First-principles data

HSE06 + SOC predicts that conduction electrons in In2TeS5 (space group P1, no. 1) has a peak thermoelectric power factor per relaxation time at room temperature of 8.0 ×10¹⁰ W/(m K² s), a peak thermoelectric power factor per relaxation time at 600 K of 19 ×10¹⁰ W/(m K² s) and a peak thermoelectric power factor per relaxation time at 900 K of 28 ×10¹⁰ W/(m K² s).